r²SCAN predicts that Co2Si (dicobalt silicide) in P6_3/mmc, #194 (at 6 gigapascals) has a near-Fermi-level density of states (DOS, window half-width ≈ 0.2 eV) of 0.725 states/eV per atom.

GGA-PBEsol predicts that Ni3Pt in R-3m, #166 has a near-Fermi-level density of states (DOS, window half-width ≈ 0.2 eV) of 1.600 states/eV per atom, an average band velocity magnitude at E_F of 2.666 10⁵ m/s, a spin polarization around the Fermi energy of -76.53 % and a largest single-site spin moment (m_max) of 0.707 Bohr magnetons.

LDA predicts that Co2FePt in P2/m, #10 ([010], [100] shear strain component = +2.25%) has a near-Fermi-level density of states (DOS, window half-width ≈ 0.2 eV) of 0.992 states/eV per atom, an average band velocity magnitude at E_F of 2.890 10⁵ m/s, a spin polarization around the Fermi energy of -44.73 %, a largest single-site spin moment (m_max) of 2.555 Bohr magnetons, a ΔE vs. the undeformed cell of 2.486 meV per atom and a shear stress σ_s of 3.031 GPa.

PW91 predicts that LuPrSn6 in P4/mmm has a near-Fermi-level density of states (DOS, window half-width ≈ 0.2 eV) of 1.897 states/eV per atom, a spin polarization around the Fermi energy of 72.29 % and a largest single-site spin moment (m_max) of 2.167 Bohr magnetons.